Calculated properties

Crystal & Case & Functional & Remark & Fermi level, counted upwards from the conduction band minimum, at which the ion takes two electrons and parts into a neutral O vacancy and a distant ion (charge +1) [eV] \\
\hline
F_O in a-InGaZnO4 (cooling rate 3 K/ps) & at an O site originally bonded to Ga at 1.89 Å, Ga at 1.89 Å, Ga at 1.92 Å & DFT (r2SCAN) & a learned potential made the glass; not checked against measurements; one site in one model; includes a lasting rearrangement of the glass & 1.07 \\
chlorine substituting for oxygen in amorphous indium gallium zinc oxide (In:Ga:Zn = 2:1:2) & mean over sites & HSE06 (relaxed in HSE06) & a learned potential made the glass; not checked against measurements; some of the neutral vacancies are shallow in r2SCAN, and may ionise in a larger cell & 0.49 \\
F on O's site in amorphous In-Ga oxide (In:Ga = 2:1) & at an O site originally bonded to Ga at 1.92 Å, Ga at 1.94 Å, In at 2.06 Å & HSE06 (relaxed in HSE06) & a learned potential made the glass; not checked against measurements; one site in one model; includes a lasting rearrangement of the glass; the glass itself moved as HSE06 relaxed it & 0.76 \\
substitutional fluorine impurity (F_O) in an amorphous oxide of Ga and Zn in the atomic ratio 5:1 & at an O site originally bonded to Ga at 1.87 Å, Ga at 1.93 Å, Ga at 1.95 Å & HSE06 (relaxed in HSE06) & a learned potential made the glass; not checked against measurements; one site in one model; includes a lasting rearrangement of the glass & 0.13 \\
fluorine substituting for oxygen in amorphous indium gallium zinc oxide (In:Ga:Zn = 2:1:1) & at an O site originally bonded to Ga at 1.84 Å, Zn at 1.86 Å, In at 2.14 Å & DD-PBE0 & a learned potential made the glass; not checked against measurements; one site in one model; includes a lasting rearrangement of the glass & 0.41 \\
fluorine substituting for oxygen in amorphous indium gallium zinc oxide (In:Ga:Zn = 1:1:2) & at an O site originally bonded to Ga at 1.86 Å, Ga at 1.88 Å, Zn at 1.99 Å & HISS & a learned potential made the glass; not checked against measurements; one site in one model & 0.31 \\
Cl on O's site in amorphous In-Ga-Zn oxide (In:Ga:Zn = 2:3:1) & at an O site originally bonded to Ga at 1.84 Å, Ga at 1.87 Å, In at 2.07 Å & DD-PBE0 & a learned potential made the glass; not checked against measurements; one site in one model; includes a lasting rearrangement of the glass & -0.45 \\
chlorine substituting for oxygen in amorphous indium gallium zinc oxide (In:Ga:Zn = 3:2:1) & mean over sites & hybrid DFT (HSE06) & a learned potential made the glass; not checked against measurements; some of the neutral vacancies are shallow in r2SCAN, and may ionise in a larger cell & 0.69 \\
substitutional chlorine impurity (Cl_O) in an amorphous oxide of In and Ga in the atomic ratio 3:1 & at an O site originally bonded to Ga at 1.84 Å, Ga at 1.98 Å, In at 2.24 Å, In at 2.43 Å & DFT (r2SCAN) & a learned potential made the glass; not checked against measurements; one site in one model; includes a lasting rearrangement of the glass & 0.96 \\
F on O's site in amorphous In-Ga-Zn oxide (In:Ga:Zn = 2:1:3) & mean over sites & HISS & a learned potential made the glass; not checked against measurements; some of the neutral vacancies are shallow in r2SCAN, and may ionise in a larger cell & 0.46 \\
Cl on O's site in amorphous Ga-Zn oxide (Ga:Zn = 1:5) & at an O site originally bonded to Zn at 1.90 Å, Zn at 1.95 Å, Zn at 1.99 Å, Zn at 2.06 Å & DFT (r2SCAN) & a learned potential made the glass; not checked against measurements; one site in one model & 0.60 \\
substitutional fluorine impurity (F_O) in an amorphous oxide of In and Ga in the atomic ratio 1:5 & at an O site originally bonded to Ga at 1.83 Å, Ga at 1.95 Å, Ga at 1.95 Å & HISS & a learned potential made the glass; not checked against measurements; one site in one model & 0.52 \\
F_O defect in amorphous In2O3 & at an O site originally bonded to In at 2.06 Å, In at 2.13 Å, In at 2.21 Å, In at 2.44 Å & DFT (r2SCAN) & a learned potential made the glass; not checked against measurements; one site in one model & 0.71 \\